According to GGA-PBEsol, Zr<sub>5</sub>CN<sub>4</sub> (space group R-3m) has an a of 3.239 Å and a lattice constant c of 39.64 Å. According to r2SCAN meta-GGA, F substituting for O in xenotime YPO4 (space group I41/amd) (1 in 24) has an a of 6.926 Å, a lattice constant c of 6.102 Å, a mean distance between the dopant and the closest atom of 2.125 Å and a relative variation of the volume per atom of 1.863 %. According to PBE+D3(BJ), P substituting for Se in ScVSe2Te2 (space group P-6m2) (1 in 8) has an a of 3.459 Å, a lattice constant c of 13.50 Å, a mean dopant-site bond length (CN = 3) of 2.361 Å and a relative variation of the volume per atom of 0.770 %. At the GGA-PBE level, substitutional O on the N site (next to 1 Ge and 2 Si) in Ge<sub>3</sub>Si<sub>3</sub>N<sub>8</sub> (space group P-6) (on 1 of 24 sublattice sites) shows an a of 7.959 Å, a lattice constant c of 3.016 Å, a mean dopant-site bond length (CN = 3) of 1.900 Å and a relative variation of the volume per atom of 1.395 %. According to rev-vdW-DF2, GeSb2Te4 (space group R3m) has an a of 4.282 Å and a lattice constant c of 41.23 Å. According to GGA-PBE, substitutional Si on the Ga site in gallium(III) arsenide (GaAs) (space group I-4m2) (biaxial ε<sub>∥</sub> = -2% on (001), 6.25% Si) has an a of 3.997 Å, a lattice constant c of 5.897 Å, a mean dopant-site bond length (CN = 4) of 2.423 Å and a relative variation of the volume per atom of 0.486 %. At the GGA-PBEsol level, PdSeS (space group P2<sub>1</sub>/c) shows an a of 5.591 Å, a b of 5.687 Å, a lattice constant c of 7.476 Å and a conventional unit-cell parameter β of 91.44 °. At the r2SCAN+D3(BJ) level, As substituting for Se in In2TeSe (space group R3m) (1 in 7) shows an a of 4.191 Å, a lattice constant c of 25.49 Å, a mean dopant-site bond length (CN = 3) of 2.633 Å and a relative variation of the volume per atom of -1.385 %.